DFT results

Task: estimate the PBEsol ΔSCF on r2SCAN geometries result for a Ti atom (bonded to 1 H at 1.92 Å and 5 N at 2.01 to 2.14 Å; bonded to the added H; in the electrode's outer plane) at H on O's site (1.8 Å into the monoclinic HfO2(010) from the electrode's outer plane) in a stack of monoclinic HfO2(010) between TiN(001) electrodes (remark: atoms' shifts narrowly missed their lab check; one small model of the interface; the stack has a lower, rebuilt form).
Answer: core-level Ti 2p binding-energy shift (relative to the same atom without the defect) -0.30 eV, initial-state part of the Ti 2p shift (relative to the same atom without the defect) -0.39 eV and final-state (screening) part of the Ti 2p shift (relative to the same atom without the defect) 0.09 eV